First-principles data

Within HSE06-D3(BJ)//r2SCAN+rVV10, the etch step (*Ge)GeF3 + Br(g) → *Ge• + GeBrF3(g) (Br• breaking the last Ge-Ge back bond; once the site has reacted with 2 F2) on Ge(110) covered by 1 ML F (one per top Ge atom) (in-plane supercell area: 1.36 nm2) (remark: this method missed its lab check on barriers; other bonds change too; semilocal DFT tends to lower or remove radicals' barriers) is found to have an E_TS − E_products(ads) of 2.39 eV and an overall energy barrier, desorption included (largest energy rise from any state to any later state) of 0.50 eV.

Within optB88-vdW on rev-vdW-DF2 geometries, an ordered monolayer of the phosphonic acid C6H2F5O3P (R-PO(OH)2 → RPO3H* + ½ H2, R = pentafluorophenyl) on bare (111)-oriented iridium surface (remark: not checked against measurements; a thicker slab probably binds a little more strongly; a small difference, which magnifies errors) is found to have an incremental reaction energy per added molecule (2.62 → 3.14 nm⁻², negative if exothermic) of -2.6 eV and an incremental reaction energy per added molecule (3.14 → 3.93 nm⁻², negative if exothermic) of -2.5 eV.

Vacancy-mediated migration of Li in RhSi (rhodium monosilicide) (space group Pnma) (Si sublattice, paired with V_Si, lattice parameters b < a < c) was studied in r2SCAN meta-GGA, where its QTAIM charge of Li in the ground-state configuration equals 0.84 e, its magnetic moment of the lithium atom in the minimum-energy configuration equals 0 μB, its relaxation volume Ω_rel of the lowest-energy state equals -4.9 Å³, its shortest Li-Rh distance in the lowest-energy state equals 2.45 Å and its shortest Li-Si distance in the lowest-energy state equals 2.61 Å.

Vacancy-mediated migration of Ga in V2N (divanadium nitride) (space group P-31m) (substituting for V, as a complex with a vacant V site) was studied in RPBE on r2SCAN geometries (remark: not checked against measurements; activation energies built on it missed their lab check), where its migration energy in the (001) plane equals 2.75 eV, its upper bound on the migration barrier for three-dimensional diffusion equals 2.93 eV and its peak energy of the highest impurity–vacancy exchange step, measured from the most strongly bound impurity–vacancy pair equals 0.59 eV.

Within r2SCAN+rVV10, one NO molecule in SiO2 (amorphous, low density) (at one cell's bottleneck, in a ring of 8 Si and 8 O atoms, centred 2.39 Å from the nearest atom of the undisturbed glass, closest contact N to O 2.58 Å, at the transition state) (remark: the glass is a bond-switching model; the search can miss sites where the gas takes an electron or reacts) is found to have a Bader charge q_mol of the molecule of -0.02 e, an integrated spin density on the molecule divided by the free-molecule value of 0.97, an intramolecular bond length of 1.167 Å, a greatest distance moved by any atom of the glass of 0.33 Å and a glass-network distortion energy ΔE_dist of 0.18 eV.

Within HSE06 on r2SCAN geometries, an In atom (bonded to 4 O and 1 H; to 5 O without the defect; 2.07 Å from the defect) at interstitial H (charge -1; as H on metal; nearest metals Ga at 1.6 Å, In at 2.1 Å, In at 2.9 Å, Zn at 3.4 Å and Ga at 3.7 Å) in amorphous In-Ga-Zn oxide (In:Ga:Zn = 2:1:3) (remark: such values missed their lab check, which had only other elements; a learned potential made the glass; usually not the lowest form at this charge; includes a lasting rearrangement of the glass; the sign means little, as η is near 1) is found to have a ¹¹⁵In NQCC (C_Q) of -178 MHz.

A Cl atom (bonded to O of the surface) of reacted Cl2 (split into Cl (on O) and Cl (on Ga)) on pristine β-Ga2O3(010) (coverage 0.73 × 10¹⁴ cm⁻²) was studied in HSE06 ΔSCF on r2SCAN+rVV10 geometries (remark: its lab check passed, but had no case like this; the surface is metastable, as it has a lower form; other products may be lower; less sure, as electrons probably drifted into a level that the hole pulls down), where its Cl 2p3/2 core-level binding energy (CLBE, from the surface's pre-adsorption vacuum level, aligned to one measured peak) equals 207.50 eV.

The recoil ejection of AlO from the surface of initially bare Al(111), then modified (added O: 7.3 per nm²) (kick along the outward normal to the group AlO as a whole with ligands that it shared with its neighbours, which has 8 Al-Al, 1 Al-O and 2 O-Al bonds to the surface and whose Al lies 0.70 Å below the highest atom, 0.83 nm² cell at 0 K) was studied in r2SCAN molecular dynamics (remark: not checked against measurements), where its estimated outward kinetic energy of the ejected Al2O after a recoil of 11.66 eV equals 0.31 eV.